Computed values

| compound | symmetry | case | functional | remark | result |
|---|---|---|---|---|---|
| In_Mg-doped MgZnO2 (Pmc21) at 6.25% site fraction, 1.3×10²¹ In/cm³ | - | non-SOC calculation, ordered alloy host at its undoped r2SCAN lattice constants, periodic neutral impurity array | LAK on r2SCAN geometries | the same calculation in HSE06 missed its lab check | computed doping-induced band gap change between the host-like band edges -0.244 eV |
| initially clean Ru(0001) surface with Cl at a coverage of 4.0 × 10¹⁴ cm⁻² | - | recoil ejection of RuCl from the surface, kick along the outward normal to the group fragment of 1 Ru and 1 Cl as a whole with ligands that it shared with its neighbours, which has 9 Ru-Ru and 2 Cl-Ru bonds to the surface and whose Ru lies 1.95 Å below the highest atom, 0.76 nm² cell at 0 K | r2SCAN molecular dynamics | this method missed its lab check on differences between elements' cohesive energies; the threshold for a recoil of one of its atoms alone could be quite different | threshold recoil energy E_th 9.18 eV; threshold recoil energy / frozen-atom removal energy 1.05 |
| conversion of surface-bound Rh(N,N′-dimethylacetamidinato)(CO)2 into Rh(CH3NC(CH3)NCH2)(CO)2* and an adsorbed H atom on a (111) rhodium surface with a coadsorbed NH layer of 5.7 per nm² | - | 1.57 nm² cell, Me-amd: N,N'-dimethylacetamidinate | harmonic transition-state theory on rev-vdW-DF2 | this method missed its lab check on clean surfaces' barriers; may be too fast, as any rise to the separated fragments isn't counted | log10(k_1/s⁻¹), forward step, T = 200 °C 4.4; log10(k_1/s⁻¹), forward step, T = 300 °C 5.5; log10(k_1/s⁻¹), forward step, T = 400 °C 6.4; log10 of the unblocked reaction probability per gas-surface encounter at 300 °C (no blocking by the layer) 0.0 |
| amorphous In-Zn-O with In:Zn = 2:1 | - | In atom (bonded to 4 O; to 5 O without the defect; 2.83 Å from the defect) at an O vacancy (charge +2; the missing O was bonded to 2 In and 1 Zn; nearest metals In at 2.4 Å, Zn at 2.6 Å, In at 2.8 Å, In at 3.0 Å and In at 3.1 Å) | r²SCAN | such values missed their lab check, which had only other elements; a learned potential made the glass | indium-115 quadrupolar coupling C_Q -226 MHz; electric-field-gradient (EFG) asymmetry η 0.47 |
| amorphous In-Ga-O with In:Ga = 1:2 | - | O atom (bonded to 1 In and 2 Ga; 2.92 Å from the defect) at an O vacancy holding one H (charge -1; as H on metal; the missing O was bonded to 1 In and 2 Ga; nearest metals Ga at 1.6 Å, In at 1.7 Å, Ga at 2.1 Å, Ga at 3.2 Å and Ga at 3.8 Å) | HSE06 on r2SCAN geometries | such values missed their lab check; a learned potential made the glass; metals trap two of the electrons, and in HSE06 such forms are almost never as stable as charge +1 | ¹⁷O NMR quadrupolar coupling parameter C_Q -3.72 MHz |
| monoclinic HfO2 | P2_1/c | substitutional aluminum impurity at the hafnium site neighboring a substitutional tungsten impurity at the hafnium site, charge 0, spin 1/2, about C1 symmetry, nucleus: O with 1 W at 1.96 Å and 2 Hf at 2.13 to 2.17 Å, 1.96 Å from the atom with the most spin | r2SCAN on HSE06 geometries | in a test radical the isotropic part was over 25% off the all-electron value | ¹⁷O Fermi contact term -3.21 MHz; uniaxial hyperfine constant b of the oxygen-17 nucleus (A∥ = a + 2b) -7.11 MHz |
| cubic InP | F-43m | substitutional iron impurity at the indium site, charge -1, spin 2, about D2d symmetry, nucleus: In with 4 P at 2.56 Å, 8.34 Å from the atom with the most spin, mean of 4 alike | r2SCAN on HSE06 geometries | - | ∫(ρ↑ − ρ↓) dV over the atom's Voronoi cell 0.002 electrons |
| isolated platinum adatom on the (0001) surface of titanium subjected to 1.5% tensile biaxial strain | - | - | GGA-PBEsol | not checked against measurements | lowest hopping diffusion barrier 0.266 eV |
| amorphous In-Ga-O with In:Ga = 2:1 | - | In atom (bonded to 5 O at 2.09 to 2.33 Å), quenched sample no. 4, free of defects | HSE06 on r2SCAN geometries | such values missed their lab check, which had only other elements; a learned potential made the glass | indium-115 quadrupolar coupling C_Q 411 MHz |
| reaction Ti(N(CH3)2)2Cl2* + H* → Ti(N(CH3)2)Cl2* + HN(CH3)2* on Si-terminated C54-TiSi2(111) precovered with 13.9 H per nm² | - | cell cross-section 1.36 nm^2 | harmonic transition-state theory on rev-vdW-DF2 | this method missed its lab check on clean surfaces' barriers; the surface itself rearranges; the layer rearranges into a higher form than its reference, and a lower one may exist; may include a further rebuilding of the surface; the barrier may be too low, as DFT didn't follow the whole path; DFT didn't follow the whole path; may be too fast, as any rise to the separated fragments isn't counted | log10 of the forward rate constant in site⁻¹ s⁻¹ at 200 °C and unit coverages -3.8; log10 of the forward rate constant in site⁻¹ s⁻¹ at 300 °C and unit coverages -1.1; log10 of the forward rate constant in site⁻¹ s⁻¹ at 400 °C and unit coverages 0.8 |
| beta-Si3N4 | P6_3/m | substitutional rhodium impurity at the silicon site, charge -2, spin 3/2, about Cs symmetry, nucleus: Rh with 4 N at 2.00 to 2.07 Å, part of the defect and with the most spin | HSE | transition-metal guests' couplings missed their lab check; the orbital term is left out, and may be large | Fermi contact hyperfine coupling of ¹⁰³Rh 39.0 MHz; anisotropic ¹⁰³Rh hyperfine constant b (A∥ = a + 2b) -4.32 MHz |
| amorphous 1:2:1 indium-gallium-zinc oxide | - | O atom (bonded to 1 In, 1 Ga and 2 Zn at 1.88 to 2.32 Å) (the higher in coupling of 2 such), quenched sample no. 5, free of defects | HSE06 on r2SCAN geometries | such values missed their lab check; a learned potential made the glass | ¹⁷O NMR quadrupolar coupling parameter C_Q -2.19 MHz |